First-principles data

the reaction TaH3Cp2(g) + 2 SiH3CH3(g) → TaSi2(s) + 2 CpH(g) + 2/3 CH3CCH(g) + 31/6 H2(g) was studied in r²SCAN+rVV10//rev-vdW-DF2 (remark: this method missed its lab check, putting depositions too far uphill), where its ΔEel for the reaction equals 2.60 eV, its reaction free energy at 200 °C with each gas at 1 bar equals -0.61 eV, its reaction free energy at 300 °C with each gas at 1 bar equals -1.20 eV and its reaction free energy at 400 °C with each gas at 1 bar equals -1.79 eV.

Within r²SCAN+rVV10//rev-vdW-DF2, the deposition of MoSi2(s) from MoBr4(g) and 12 SiHCl3(g), releasing 4 SiBrCl3(g), 6 SiCl4(g) and 6 H2(g) (remark: this method missed its lab check, putting depositions too far uphill) is found to have a ΔEel for the reaction of -3.18 eV, a reaction free energy at 200 °C with each gas at 1 bar of -4.02 eV, a reaction free energy at 300 °C with each gas at 1 bar of -4.15 eV and a reaction free energy at 400 °C with each gas at 1 bar of -4.29 eV.

the reaction Pt(CH2CHCH2)2(g) + H2O2(g) → Pt(s) + 2 CH2CCH2(g) + 2 H2O(g) was studied in rev-vdW-DF2 (remark: this method missed its lab check, putting depositions too far uphill), where its ΔEel for the reaction equals -1.62 eV, its reaction free energy at 200 °C with each gas at 1 bar equals -3.36 eV, its reaction free energy at 300 °C with each gas at 1 bar equals -3.69 eV and its reaction free energy at 400 °C with each gas at 1 bar equals -4.01 eV.

Within optB88-vdW//rev-vdW-DF2, the reaction W((CH3)3CN)2(N(CH3)2)2(g) + 4 N2H4(g) → W(s) + 12 HCN(g) + 17 H2(g) (remark: this method missed its lab check, putting depositions too far uphill) is found to have a ΔEel for the reaction of 19.95 eV, a reaction free energy at 200 °C with each gas at 1 bar of -0.33 eV, a reaction free energy at 300 °C with each gas at 1 bar of -3.63 eV and a reaction free energy at 400 °C with each gas at 1 bar of -6.96 eV.